DFT results

formula, functional, remark, result
AuSn4(110)/TlI(001) interface, r2SCAN+rVV10 with HSE06 band edges, this method failed a lab check: a barrier's change between two metals on one substrate, electron barrier 0.801 eV; hole barrier 1.45 eV
Fm-3m Al(111) on Fddd Sc2S3(001), r2SCAN+rVV10, this method failed a lab check: work of separation, work of separation 0.710 J/m²